DFT results

[GGA-PBEsol] La2Mn2O3Se2 (space group I4/mmm), (100) surface, 4.0 Å film (remark: not the ground state): electron affinity = 3.81 eV
[r²SCAN] LiNbO3-type zinc metatitanate, W_Zn, 1 of 8 replaced: lattice constant a = 5.102 Å, lattice constant c = 13.80 Å, mean distance from the doped site to its 6 nearest neighbours = 2.079 Å, change in volume per atom = 0.675 %